First-principles data

1. amorphous-Al<sub>2</sub>O<sub>3</sub>/SnO(001) stack, O atom (bonded to 3 Al at 1.75 to 1.86 Å; 0.8 Å into the amorphous Al2O3 from the interface) in a stack: HSE06 on HSE06+D3(BJ) geometries (remark: one small model of the interface) intrinsic-atomic-orbital (IAO) charge of O (ground state) -0.92 e
2. a-InGaZnO<sub>4</sub> obtained at a quenching rate of 3 K ps⁻¹, O atom (bonded to 1 Ga and 3 Zn; 2.88 Å from the defect) at an O vacancy holding one H (charge +1; as H on metal; the missing O was bonded to 1 Ga and 2 Zn; nearest metals Ga at 1.5 Å, Zn at 2.0 Å, Zn at 2.6 Å, Ga at 2.9 Å and Ga at 2.9 Å): HSE06 on r²SCAN geometries (remark: such values missed their lab check; a learned potential made the glass; includes a lasting rearrangement of the glass) quadrupole coupling C_Q of ¹⁷O 2.65 MHz
3. Y<sub>2</sub>Si<sub>2</sub>O<sub>7</sub> glass, reaction Si-O + H2O → Si-OH + H-O of one molecule with one Si-O bond, reaction at Si in 4-fold O coordination, cleaving a representative 1.64 Å bond to O that is linked to 1 Si and 2 Y at 97° and 124° to the cleaved bond: transition-state theory on r²SCAN+rVV10 (remark: not checked against measurements; a learned potential made the glass; other bonds change too; the highest of 2 saddles; includes the molecule's move from another atom, where it may react more easily; a higher saddle may lie on the way; no tunnelling or back reaction) log10 of the prefactor in s⁻¹ (including the zero-point term, 25 °C) 14.1, log10 of the prefactor in s⁻¹ (including the zero-point term, 400 °C) 13.7, log10 of the prefactor in s⁻¹ (including the zero-point term, 900 °C) 13.6
4. pair of neutral Ti and Ta atoms in vacuum, ΔE = E<sub>pair</sub> − ΣE_atom, lowest electronic state identified: scalar-relativistic CCSD(T) (remark: not checked against measurements; lacks spin-orbit coupling, which matters here; less sure, as one determinant describes the pair poorly) interaction energy (1.6 Å apart) 3.127 eV, interaction energy (1.8 Å apart) -0.787 eV, interaction energy (2 Å apart) -1.738 eV
5. Rh(211): cyclo[C(CHCH<sub>2</sub>)CHCHCHCH]* → cyclo[C(CHCH)CHCHCHCH]* + H*: RPBE//rev-vdW-DF2 activation barrier from the adsorbed reactant 0.96 eV
6. a free-standing (101) film of 4 cation layers cut from anatase (I41/amd) TiO2, 2×1 cell, with 1 NH3 taken up on each face per 39 Å² cell: LDA on r²SCAN+rVV10 geometries (remark: not checked against measurements) surface energy (mean of both faces, relative to the crystal and free NH3 at 0 K) 0.24 J/m2, energy change from the bare film (per NH3 taken up, negative if favorable) -1.311 eV
7. gaseous RhCl3: r²SCAN-D4//PBE0-D3(BJ) (remark: a ground state's spin is unsure) energy of the triplet relative to the singlet -21.0 kJ/mol, energy of the quintet relative to the singlet -0.6 kJ/mol
8. ordered Ge<sub>0.25</sub>Si<sub>0.75</sub> (space group P-4m2, tetragonal), Te replacing Ge (TeGe), alloy with ordered site occupancies: hybrid DFT (HSE06) distance from the Te atom to its nearest neighbour, Si (charge +1) 2.62 Å, displacement of the Te atom from the lattice site (charge +1) 0.06 Å, distance from the Te atom to its nearest neighbour, Si (charge 0) 2.60 Å, displacement of the Te atom from the lattice site (charge 0) 0.16 Å
9. (10-10) face of AlN whose topmost Al atoms each carry one NH<sub>2</sub> and whose topmost N atoms each carry one H, band of the N-H stretch of weakly hydrogen-bonded NH bonded to three Al (2 modes per cell) at the reacting site before the step N-H* + SiMe3(NMe2) → N-SiMe3* + HNMe2, lateral cell size 0.9 nm²: DFT (PBEsol) (remark: not checked against measurements; rough, from few k-points) infrared intensity (per cell, summed over both in-plane directions) 570 km/mol
10. 4H-SiC(0001) with one OH bonded to every surface silicon atom, etch step (*C)3Si(OH) + H2O(g) + H2O(g) → (*C)2Si(OH)2 + *CH + H2O(g) (H2O breaking the Si-C back bond, with a second H2O as the proton's relay), periodic slab with a lateral area of 0.98 nm²: rev-vdW-DF2//r²SCAN+rVV10 (remark: not checked against measurements; on the hexagonally stacked one of this polytype's two terraces) co-adsorption energy of both molecules before reaction (negative if bound) -1.00 eV, reaction energy (from the separated reactants to the separated products) 2.03 eV, reaction energy (from the separated reactants to the separated products, at the best site found) 1.77 eV, reaction energy (from the separated reactants to the adsorbed products, before desorption) 1.53 eV
11. amorphous In-Ga-Zn oxide (In:Ga:Zn = 10:1:1), In atom (bonded to 5 O; 3.61 Å from the defect) at an O vacancy (charge 0; the missing O was bonded to 3 In; nearest metals In at 1.3 Å, In at 1.9 Å, In at 2.5 Å, In at 3.6 Å and In at 3.6 Å): HSE06 on r²SCAN geometries (remark: such values missed their lab check, which had only other elements; a learned potential made the glass; includes a lasting rearrangement of the glass) quadrupole coupling C_Q of ¹¹⁵In -257 MHz
12. polar o-ZrO<sub>2</sub> with 6.25% of the cations replaced by Gd and 1.56% of the O sites left vacant as compensation, Zr<sub>30</sub>Gd<sub>2</sub>O<sub>63</sub> SQS (one configuration), (001) film strained biaxially by -3%, collective polarization reversal with role reversal of polar and spacer layers: HSE06 on r²SCAN+rVV10 geometries (remark: not checked against measurements) switching barrier 25.5 meV per formula unit
13. the gas-phase dissociative ionization e⁻ + SiMe2(NCO) → SiMe(NCO) + CH3⁺ + 2 e⁻: ωB97M-V//ωB97X-D3(BJ) (remark: not checked against measurements) thermochemical threshold energy at 0 K 12.04 eV
14. Ir(CH<sub>2</sub>CHCH<sub>2</sub>)(CO)<sub>3</sub>* → Ir(CH<sub>2</sub>CCH<sub>2</sub>)(CO)<sub>3</sub>* + H* on Ir(111): harmonic transition-state theory on RPBE//rev-vdW-DF2 (remark: a bond is so stretched that an adsorbate may be little more than its pieces; a ligand is bound by another atom than usual; the barrier may be far too high, as the path may not begin at the reactant's lowest pose; it probably has a faster way to split) log10 of the forward rate constant in s⁻¹ (200 °C) 9.3, log10 of the forward rate constant in s⁻¹ (300 °C) 10.0, log10 of the forward rate constant in s⁻¹ (400 °C) 10.6
15. monoclinic HfO2 (space group P21/c), Y on Hf's site, charge +1, spin 1, about C1 symmetry, nucleus: Hf with 7 O at 2.04 to 2.18 Å, 3.82 Å from the atom with the most spin: hybrid DFT (HSE06) (remark: a lower, rearranged state exists) net spin on the atom (in its Voronoi cell) -0.026 electrons, net s spin on the atom (in its PAW sphere) -0.001 electrons, net p spin on the atom (in its PAW sphere) -0.001 electrons, net d spin on the atom (in its PAW sphere) -0.027 electrons
16. atomic H adsorbed on amorphous SiO2 with 4.1 OH per nm², coverage 0.69 per nm²: ωB97M-V//r²SCAN+rVV10 (remark: the same calculation in r2SCAN+rVV10 missed its lab check; one small patch, and a learned potential made the glass; the surface is metastable, as it has a lower form) adsorption energy (negative if bound) 0.01 eV, adsorption energy (against half a free H2 molecule) 2.37 eV
17. the aqueous cleavage of the P-O bond of PO(OH)2-OPO(OH)2 (a cluster model of phosphosilicate glass) by acid hydrolysis with H3O⁺, 3 further explicit waters, etchant at 1 mol/L, associative path: r²SCAN-D4/SMD//B3LYP-D4 (remark: this method missed its lab check; the change with temperature is unreliable; probably too high, as the hydronium must stay beside the bond) log10 of the Eyring rate per bond in s⁻¹ (80 °C, 1 mol/L of etchant) 0.0, log10 of the Eyring rate per bond in s⁻¹ (160 °C, 1 mol/L of etchant) 1.3
18. bare Si(100) in the p(2×2) buckled-dimer reconstruction, C atom (bonded to H and 2 C; one of 2 alike) of intact adsorbed benzotriazole, θ = 0.85 nm⁻²: r²SCAN ΔSCF on r²SCAN+rVV10 geometries (remark: not checked against measurements; less sure, as electrons probably drifted into a level that the hole pulls down) core-level C 1s binding-energy shift (relative to C bonded to H and 2 C in gaseous benzotriazole, 1.38 and 1.39 Å from its heavy neighbours) -0.60 eV, final-state (screening) part of the C 1s shift (relative to C bonded to H and 2 C in gaseous benzotriazole, 1.38 and 1.39 Å from its heavy neighbours) -1.82 eV
19. the reaction Ir(CH2CHCH2)(CO)* → Ir(CO)* + CH2CHCH2* on Si-terminated IrSi(011) (axes b < a < c): optB88-vdW//rev-vdW-DF2 (remark: this method puts whole depositions too far uphill) reaction energy (each species adsorbed separately) -0.02 eV
20. gas-phase electron-impact dissociative ionization MoF<sub>3</sub> + e⁻ → F⁺ + MoF<sub>2</sub> + 2e⁻: ωB97M-V//ωB97X-D3(BJ) (remark: not checked against measurements) thermochemical threshold energy at 0 K 22.88 eV
21. gas-phase dissociative ionization e⁻ + MeCH=NH → CH3CNH⁺ + H + 2 e⁻, parent molecule: ethanimine: B2GP-PLYP-D3(BJ)//ωB97X-D3(BJ) (remark: this method's mean absolute error is over its lab check's limit) thermochemical threshold energy at 0 K 10.11 eV
22. bare Mo(110), inhibitor layer of pyridine (bound by pyridine → C5H4N* + ½ H2), 1.54 nm² cell: RPBE//r²SCAN+rVV10 (remark: r2SCAN+rVV10 missed its lab check on layers' densities and losses) reaction energy per added molecule (from 0 to 0.7 per nm²) -0.76 eV, reaction energy per added molecule (from 0.7 to 1.3 per nm²) -0.58 eV, reaction energy per added molecule (from 1.3 to 2 per nm²) -0.71 eV, reaction energy per added molecule (from 2 to 2.6 per nm²) -0.57 eV, reaction energy per added molecule (from 2.6 to 3.3 per nm²) -0.21 eV, reaction energy per added molecule (from 3.3 to 3.9 per nm²) -0.38 eV
23. Si<sub>0.5</sub>Ge<sub>0.5</sub>(100)-p(2×2) (bare surface, buckled dimers), reaction SiH2Cl2 → SiH2Cl* + Cl*, 1.22 nm² supercell, gas pressure 10 Pa: transition-state theory on rev-vdW-DF2//r²SCAN+rVV10 (remark: this method missed its lab check on sticking probabilities; a lower path may exist; a lower, reacted state exists; one random arrangement of the alloy) Arrhenius activation energy of the reaction from the adsorbed state (250 °C) 0.20 eV, log10 of the rate constant of the reaction from the adsorbed state in s⁻¹ (250 °C) 9.7, log10 of the reverse rate constant in s⁻¹ (250 °C) -1.6, log10 of the forward rate per site in s⁻¹, ignoring the reverse reaction (250 °C) 1.3
24. amorphous Al2O3 with 7.2 OH per nm², reaction O-H* + Mo(NMe2)4 → O-Mo(NMe2)3* + HNMe2 (Mo(NMe2)4 = tetrakis(dimethylamido)molybdenum), 1.11 nm² cell: rev-vdW-DF2//r²SCAN+rVV10 (remark: not checked against measurements; a structure isn't fully relaxed; one patch of a glass that a learned potential made; the slab has a lower form) reaction energy (from the separated reactants to the adsorbed products) -1.18 eV, desorption energy of the gaseous product 0.57 eV
25. gaseous [Sb(OiPr)3]2: PBE0-D3(BJ) dipole moment 0.03 D, HOMO energy -6.94 eV, calculated HOMO-LUMO gap 6.50 eV, zero-point energy 1548.0 kJ/mol, standard entropy at 298 K 938 J/(mol K), harmonic wavenumber of the strongest infrared band 1147 cm-1
26. SiO2 on Si3N4, N vacancy (charge 0; spin moment 1 μB; 5.8 Å into the amorphous Si3N4 from the interface; nearest its centre are Si at 1.7 Å, Si at 1.8 Å and N at 2.5 Å) in a stack: PBEsol on HSE06 geometries (remark: atoms' shifts narrowly missed their lab check; one small model of the interface; atoms move off their sites) initial-state Si 2p binding-energy shift caused by the defect (one atom 1.7 Å from the defect's centre) 0.03 eV, initial-state Si 2p binding-energy shift caused by the defect (one atom 1.8 Å from the defect's centre) -0.03 eV, initial-state N 1s binding-energy shift caused by the defect (one atom 2.5 Å from the defect's centre) 0.21 eV, initial-state N 1s binding-energy shift caused by the defect (one atom 2.6 Å from the defect's centre) 0.17 eV, initial-state N 1s binding-energy shift caused by the defect (one atom 2.7 Å from the defect's centre, the lower in value of 2 sorts there) 0.32 eV, initial-state N 1s binding-energy shift caused by the defect (one atom 2.7 Å from the defect's centre, the higher in value of 2 sorts there) 0.44 eV
27. pair of neutral Xe and Re atoms in vacuum, ΔE = E<sub>pair</sub> − ΣE_atom, lowest electronic state identified: scalar-relativistic r²SCAN (remark: not checked against measurements) interaction energy (0.9 Å apart) 508.2 eV, interaction energy (1 Å apart) 326.1 eV, interaction energy (1.1 Å apart) 212.9 eV
28. reaction cyclo[CH(Si)CHCHCHCH]* → (Cp)* + Si* on Si-terminated hexagonal MoSi2(10-11): harmonic transition-state theory on rev-vdW-DF2 (remark: this method missed its lab check on barriers) log10 of the forward rate constant in s⁻¹ (200 °C) 0.9, log10 of the forward rate constant in s⁻¹ (300 °C) 3.3, log10 of the forward rate constant in s⁻¹ (400 °C) 4.9, log10 of the backward rate constant in s⁻¹ (300 °C, per site at unit coverages) 7.5
29. third transition state in the aqueous cleavage of the Si-N bond of Si(SiH3)(NH2)2-NHSiH3 (a cluster model of silicon-rich nitride) by water (helped by H3PO4), 3 further explicit waters, etchant at 1 mol/L, associative path; at this point: H transfer: ωB97M-V/SMD//B3LYP-D4 Si-N Wiberg bond order (bond to the leaving group) 0.56, intrinsic atomic orbital charge on the central Si 1.35 e, intrinsic atomic orbital charge on the leaving N -1.06 e
30. SiO<sub>2</sub> (amorphous, Si:OH = 6:1, model formula Si<sub>36</sub>O<sub>75</sub>H<sub>6</sub>), reaction Si-OH + HF → Si-F + H2O of one molecule with one Si-OH bond, for one reaction site picked to give a low-energy transition state, where O joining 1 H and 1 Si at 122° is displaced from Si bonded to 4 O, breaking a 1.62 Å bond: r²SCAN+rVV10 (remark: the glass is a bond-switching model; counted from a lower form of the glass) zero-point correction to the energy of the molecule beside the bond before it reacts (relative to the free gas and the empty glass) 0.07 eV, zero-point correction to the reaction energy (from the free gas and the empty glass, with the by-product removed to the gas) 0.01 eV
31. Ga<sub>2</sub>O<sub>3</sub> in the amorphous phase, Ga atom (bonded to 4 O and 1 H; to 5 O without the defect; 2.17 Å from the defect) at interstitial H (charge -1; as H on metal; nearest metals Ga at 1.6 Å, Ga at 2.2 Å, Ga at 2.5 Å, Ga at 2.6 Å and Ga at 3.2 Å): HSE06 on r²SCAN geometries (remark: such values missed their lab check; a learned potential made the glass; usually not the lowest form at this charge; includes a lasting rearrangement of the glass) quadrupole coupling C_Q of ⁷¹Ga 20.1 MHz
32. Al<sub>3</sub>Os<sub>2</sub> (space group I4/mmm, tetragonal), 0.2 at.% Os-rich: r²SCAN + dilute-defect thermodynamics (remark: this method missed its lab check on diffusion in compounds; uses lower magnetic states in which it wasn't relaxed) effective activation energy at 300 °C of diffusion by the Al vacancy, formation plus migration (in the basal plane) 2.99 eV, effective activation energy at 300 °C of diffusion by the Al antisite-vacancy pair, formation plus migration (in the basal plane) 7.29 eV, effective activation energy at 300 °C of diffusion by the Os antisite-vacancy pair, formation plus migration (in the basal plane) 3.04 eV, effective activation energy at 300 °C of diffusion by the Al interstitial, formation plus migration (in the basal plane) 5.80 eV